Computed values

bare amorphous InGaZnO4, Cl atom (bonded to 2 Zn of the surface) of reacted SiMe3Cl (split into C3H9Si (on O) and Cl (on Zn)), coverage 0.86 per nm² | r2SCAN+rVV10 (remark: one small patch, and a learned potential made the glass; other products may be lower) | smallest r(Cl–Zn) to a substrate atom 2.29 Å | longest adsorbate–surface Cl–Zn bond 2.44 Å | Δz above the uppermost heavy atom of the adsorbate-free surface 0.4 Å